Simulation summary

According to HSE06@PBE, a (001)-oriented surface of SnO$_2$ (space group Fd-3m, No. 227) (4.5 Å thick film) has a VBM depth below vacuum of 7.6 eV. In experiments on SnO2 (P42/mnm), the ionisation energy is 8.6 eV.